Simulation summary

compound  symmetry  system  theory  work function Φ [eV]
Tb₃P₂S  Immm  (105) slab  r²SCAN  2.99
CaNiIn₄  Cmcm  (112) slab, without spin polarization  GGA-PBEsol  3.95
TiTa₃C₄  I4/mmm  (100) slab  r²SCAN  3.53
SnGeTe3  P-31m  (10-13) surface  r²SCAN+rVV10  5.01
CaPr₂Sn₂  P4/mbm  (110) slab  r²SCAN  2.79
Fe2NiB  Pnma  (110) surface  r²SCAN  4.62
Sc₂N  R3̄m  (0001) slab  r²SCAN+rVV10  4.37
Ta2Si  I4/mcm  (312) surface  r²SCAN  4.19
Li₃Cd₂In₃  Immm  (114) slab  r²SCAN+rVV10  3.99
Pd₂Ag₂Al  I4/mmm  (001) slab  r²SCAN  4.11
C15 ZrZn2  Fd-3m  (311) surface  r²SCAN  3.95
CoPd₃  Pm3̄m  (221) slab  r²SCAN  4.72
VCr₈  I4/mmm  (301) slab  r²SCAN  4.60
Fe₂CuGe₂  Pmma  (011) slab  r²SCAN  4.80
HfZr₇  Immm  (101) slab  r²SCAN  3.41
BaCu₄As₂  R3̄m  (0001) slab  r²SCAN+rVV10  2.14
W₅N₆  P6₃/mcm  (112̄0) slab  r²SCAN  5.11
HoHfB₄  P6/mmm  (0001) slab  r²SCAN  3.11
Sc₄Sb₃S  Cmmm  (201) slab  r²SCAN  3.86
InSnO2  R-3m  (10-11) surface  r²SCAN  4.41
Re₂N  P6₃/mmc  (0001) slab  r²SCAN  5.79
Mg₇Pd₂Ga₂  C2/m  (010) slab  r²SCAN  3.88
BaCd₄Ge₂  Cmmm  (131) slab  r²SCAN  3.79
LiMgIn  P6₃/mmc  (101̄3) slab  r²SCAN  3.69